formula & symmetry & system & method & remark & result \\
\hline
OH-terminated amorphous InGaZnO$_{4}$ (6.9 OH nm⁻²) & - & band of the O-H stretch of OH bonded to Ga (one mode per cell) at the reacting site before the step O-H* + SiMe3(NMe2) → O-SiMe3* + HNMe2, cell covering 1.2 square nanometres & GGA-PBEsol & not checked against measurements; one small patch, and a learned potential made the glass & out-of-plane IR intensity per cell 12 km/mol \\
MgZn$_{3}$Se$_{4}$ & P$\bar{4}$3m & Ge at the Se position (Ge$_{\mathrm{Se}}$), atomically ordered alloy & HSE & this charge state isn't settled & distance between Ge and its nearest neighbor Se in the +4 charge state 2.52 Å; displacement of Ge from the lattice site in charge state +4 2.51 Å; distance between Ge and its nearest neighbor Zn in the +1 charge state 2.41 Å; displacement of Ge from the lattice site in charge state +1 0.73 Å; distance between Ge and its nearest neighbor Zn in the 0 charge state 2.42 Å; displacement of Ge from the lattice site in charge state 0 0.14 Å \\
P diffusion into the Si-terminated hexagonal MoSi$_{2}$(10$\bar{1}$1) surface & - & θ_P = 1.4 atoms/nm², lowest surface minimum → lowest subsurface minimum ≤ 2.15 Å deep & rev-vdW-DF2 & not checked against measurements; the saddle leads to a state with a displaced host atom & overall activation energy (no ZPE) 4.46 eV; zero-point energy correction to the barrier 0 eV; prefactor of the rate constant at 300 °C 2.6e+12 s⁻¹ \\
amorphous SiO2 with 1.4 free OH per nm² & - & etch step (*O)3Si(OH) + HF(g) + NH3(g) → (*O)2SiF(OH) + *OH + NH3(g) (HF breaking the Si-O back bond, with NH3 as the proton's relay), at the Si that starts bonded to O at 1.62, O at 1.64, O at 1.64 and O at 1.66 Å, whose 1.66 Å bond breaks, 1.45 nm² cell & r²SCAN+rVV10 & one patch of a glass that a learned potential made; one site of one small amorphous model; the surface is metastable, as it has a lower form & outward dipole difference per cell, μ$_{final}$ − μ$_{initial}$, between the surfaces after and before the step, with any gaseous product desorbed 0.28 e Å \\
the reaction Rh(CH2CHCHCH2)* → Rh(CH2CHCHCH)* + H* on Rh(100) & - & - & harmonic transition-state theory on RPBE//rev-vdW-DF2 & - & log10 of the forward rate constant in s⁻¹ at 200 °C 8.0; log10 of the forward rate constant in s⁻¹ at 300 °C 8.8; log10 of the forward rate constant in s⁻¹ at 400 °C 9.5; log₁₀(k_−1/s⁻¹), reverse step, per site with θ = 1 for each reacting adsorbate, T = 300 °C 8.4 \\
amorphous Ga-Zn-O with Ga:Zn = 2:1 & - & Zn atom (neighbours O at 1.87, 1.92, 1.94 and 2.46 Å; nearest metal Ga at 2.82 Å; 2.81 Å from the defect) at interstitial H (charge +1; as a hydroxyl; nearest metals Ga at 2.3 Å, Ga at 2.5 Å, Ga at 2.5 Å, Ga at 2.7 Å and Zn at 2.8 Å) & HSE06 on r²SCAN geometries & such values missed their lab check; a learned potential made the glass; includes a lasting rearrangement of the glass & ⁶⁷Zn NQCC (C_Q) 43.7 MHz; electric field gradient asymmetry parameter 0.60 \\
bare Mo(110) & - & band of the Mo-O stretch of O bonded to C and three Mo (mixed with the skeletal bend at Mo bonded to 10 Mo and O; the lower in wavenumber of 2 such; one mode per cell) at the reacting site before the step OMe* → H2C=O* + H* (earlier: OMe is adsorbed alone), 1.1 nm² cell & rev-vdW-DF2 & not checked against measurements & out-of-plane IR intensity per cell 0.1 km/mol \\
amorphous In-Zn-O with In:Zn = 1:2 & - & O atom (bonded to 4 Zn; to 5 Zn without the defect; 3.21 Å from the defect) at interstitial H (charge -1; as a hydroxyl; nearest metals Zn at 2.2 Å, Zn at 2.2 Å, Zn at 2.6 Å, In at 2.7 Å and In at 2.9 Å) & r²SCAN & such values missed their lab check; a learned potential made the glass; it may ionize in a larger cell; metals trap two of the electrons, and in HSE06 such forms are almost never as stable as charge +1 & NQCC C_Q for ¹⁷O 2.51 MHz; electric field gradient asymmetry parameter 0.37 \\
initially clean Cu(110) surface with Br at a coverage of 1.4 × 10¹⁴ cm⁻² & - & recoil ejection of Br from the surface, single trajectory, topmost Br bonded to 2 Cu atoms of the slab and given 3.864 eV of kinetic energy along the outward normal, 0.72 nm² supercell, T = 0 K & r²SCAN molecular dynamics & - & perpendicular kinetic energy E$_{⊥}$ of Br at 17.26 fs 3.27 eV; perpendicular kinetic energy E$_{⊥}$ of Br at 37.84 fs 2.33 eV; perpendicular kinetic energy E$_{⊥}$ of Br at 62.62 fs 1.55 eV; perpendicular kinetic energy E$_{⊥}$ of Br at 87.49 fs 1.12 eV; perpendicular kinetic energy E$_{⊥}$ of Br at 122.26 fs 0.85 eV \\
w-InN & - & Si at the In position (Si$_{\mathrm{In}}$), +1 charge state, 1 × 10²⁰ defects per cm³, excluding scattering by free carriers, isotropic average & HSE06 (partly with r²SCAN force constants) + T-matrix and Boltzmann transport & the same calculation in r2SCAN missed its lab check on dopants that give free carriers & lattice thermal conductivity κ$_{L}$ at 300 K in the mass-only approximation for defect scattering 78.7 W m-1 K-1 \\
gaseous GeCl2(NMe2)2 & - & name: dichlorobis(dimethylamino)germane & G0W0@ωB97X-D3(BJ)//ωB97X-D3(BJ) & not checked against measurements & vertical ionization energy from occupied level 16 (counted from the HOMO, degenerate levels as one) 20.5 eV; vertical ionization energy from occupied level 17 (counted from the HOMO, degenerate levels as one) 21.1 eV; vertical ionization energy from occupied level 18 (counted from the HOMO, degenerate levels as one) 23.2 eV; vertical ionization energy from occupied level 19 (counted from the HOMO, degenerate levels as one) 24.6 eV; vertical ionization energy from occupied level 20 (counted from the HOMO, degenerate levels as one) 25.1 eV; vertical ionization energy from occupied level 21 (counted from the HOMO, degenerate levels as one) 28.1 eV \\
initially clean Al(110) surface with Br at a coverage of 6.7 × 10¹⁴ cm⁻² & - & recoil ejection of AlBr from the surface, AlBr with its shared ligands kicked outward normal to the surface, its Al bonded to 7 surface Al and 1 surface Br atoms, its Br atoms making 1 bonds to surface Al, Al 2.24 Å under the uppermost atom, 0.90 nm², 0 K, one run at 3.651 eV recoil & r²SCAN molecular dynamics & - & sum of the sphere-projected local magnetic moments on the AlBr at 195.98 fs 0.00 Bohr magnetons; sum of the sphere-projected local magnetic moments on the AlBr at 246.62 fs 0.00 Bohr magnetons; sum of the sphere-projected local magnetic moments on the AlBr at 305.06 fs 0.00 Bohr magnetons \\
amorphous Ga-Zn-O with Ga:Zn = 5:1 & - & Ga atom (bonded to 4 O at 1.78 to 1.89 Å), quenched, defect-free, sample ID 6 & LAK on r²SCAN geometries & such values missed their lab check; a learned potential made the glass & ⁷¹Ga QCC (C_Q) -16.9 MHz \\
Ge$_{4}$SeS$_{3}$ & P$\bar{1}$ & C at the Se position (C$_{\mathrm{Se}}$), ordered alloy, under the most favorable growth conditions for the defect, Δμ_C = 0 eV and Δμ_Se = -0.48 eV relative to the elemental phases & r²SCAN+rVV10 with HSE06 band edges & not checked against measurements & defect formation energy at the valence band maximum (q = -2) 4.23 eV; formation energy for E$_{F}$ in the middle of the band gap 2.61 eV \\
post-reaction complex for the gas-phase ligand metathesis SiHCl(CH$_{3}$)$_{2}$ + Al(CH$_{3}$)$_{3}$ → SiH(CH$_{3}$)$_{3}$ + Al(CH$_{3}$)$_{2}$Cl & - & S = 0 & PBE0-D3(BJ)//ωB97X-D3(BJ) & not checked against measurements & H − H(separated reactants) at 298 K -109.0 kJ/mol \\
the third transition state in the aqueous cleavage of the Si-O bond of Si(OH)2F-OH by H2F3⁻ & - & 3 further explicit waters, etchant at 1 mol/L, associative path; at this point: Si-O breaks & ωB97M-V/SMD//B3LYP-D4 & - & Wiberg bond order (WBO) of the silicon–oxygen bond to the leaving group 0.17; IAO charge on the central Si atom 2.02 e; intrinsic atomic orbital (IAO) charge of the departing oxygen -0.79 e \\